Cu1 Si1 Sr2 (R3m), neutral missing strontium atom (v_Sr) (site 2 of 2), 28-atom cell, μ_i = μ_i(pure element) by optB88-vdW (remark: doubtful: it includes the strain energy of another functional's geometry) -> defect formation enthalpy ΔH_f 2.53 eV
ordered Sn0.25Ge0.6875Si0.0625 (P3m1), neutral missing germanium atom (v_Ge) (site 6 of 11), 48-atom cell, μ_i = μ_i(pure element) by hybrid DFT (HSE06) (remark: doubtful: it includes the strain energy of another functional's geometry) -> defect formation enthalpy ΔH_f 2.96 eV
Al1 Ga2 Te3 (C2/m), neutral missing tellurium atom (v_Te) (next to 3 Ga), 36-atom cell, μ_i = μ_i(pure element) by r2SCAN+D3(BJ) -> defect formation enthalpy ΔH_f 2.77 eV
Al2 Ga3 N8 Sc3 (P-4), neutral lithium in an interstitial position (Li_i), 32-atom cell, μ_i = μ_i(pure element) by PET-MAD-S 1.6 (machine-learned potential) -> defect formation enthalpy ΔH_f -0.36 eV
As1 Ga1 In2 P2 (Cm), neutral missing gallium atom (v_Ga), 36-atom cell, μ_i = μ_i(pure element) by r2SCAN+D3(BJ)-ATM -> defect formation enthalpy ΔH_f 4.45 eV
Al1 Mg1 Sc1 Y1 (F-43m), neutral missing magnesium atom (v_Mg), 32-atom cell, μ_i = μ_i(pure element) by MACE-MPA-0 (machine-learned potential) -> defect formation enthalpy ΔH_f 0.87 eV
Al5 Ti4 (I4/mmm), neutral helium in an interstitial position (He_i), supercell of 27 atoms, under aluminum-rich conditions by DFT (PBEsol) -> defect formation enthalpy ΔH_f 2.31 eV
ordered Ta0.5Nb0.5As (Imm2), neutral missing niobium atom (v_Nb), -2.4% equibiaxial strain parallel to (001) ({001} of the underlying tetragonal lattice), 36-atom simulation cell, pure elements as reservoirs by DFT (PBEsol) -> defect formation enthalpy ΔH_f 3.44 eV
TiCo4Al5 (P4/mmm), neutral Co-on-Ti antisite, 40-atom cell, from the pure elements by DFT (PBEsol) -> defect formation enthalpy ΔH_f 0.88 eV
Sb1 Sc1 Se1 Te2 (C2/m), neutral missing selenium atom (v_Se) (next to 6 Sc), 30-atom cell, μ_i = μ_i(pure element) by SevenNet-l3i5 (machine-learned potential) (remark: doubtful: it includes the strain energy of another functional's geometry) -> defect formation enthalpy ΔH_f 3.71 eV
Bi1 In1 Te3 (P-1), neutral missing tellurium atom (v_Te) (next to 1 In), 30-atom cell, μ_i = μ_i(pure element) by DFT-LDA -> defect formation enthalpy ΔH_f 0.62 eV
Mo2 S6 Sn1 (P3m1), neutral missing sulfur atom (v_S) (site 4 of 6), 36-atom cell, μ_i = μ_i(pure element) by DFT-LDA (remark: doubtful: it includes the strain energy of another functional's geometry) -> defect formation enthalpy ΔH_f 3.77 eV
As1 Ca1 H1 Zn1 (R-3m), neutral arsenic antisite on the zinc site (As_Zn), 56-atom cell, μ_i = μ_i(pure element) by DFT (r2SCAN) -> defect formation enthalpy ΔH_f 2.33 eV
K4Cu2AsSb (Amm2), neutral As-on-Cu antisite, 32-atom cell, from the pure elements by DFT (r2SCAN) -> defect formation enthalpy ΔH_f 0.08 eV
Cu2 K1 Se4 Ta1 (Pm), neutral argon in an interstitial position (Ar_i), 32-atom cell, μ_i = μ_i(pure element) by hybrid DFT (HSE06) (remark: doubtful: it includes the strain energy of another functional's geometry) -> defect formation enthalpy ΔH_f 1.16 eV
Ba1 Mn1 O8 S2 (P321), neutral missing oxygen atom (v_O) (3-fold site), 36-atom cell, μ_i = μ_i(pure element) by hybrid DFT (HSE06) (remark: doubtful: it includes the strain energy of another functional's geometry) -> defect formation enthalpy ΔH_f 2.81 eV